Formula, System, Method, Remark, "Distance from the N atom to its nearest neighbour, Zn (charge 0) [Å]", Displacement of the N atom from the lattice site (charge 0) [Å]
zinc-blende ZnS, nitrogen on the sulfur site, r²SCAN, this charge state isn't settled, 1.97, 0.10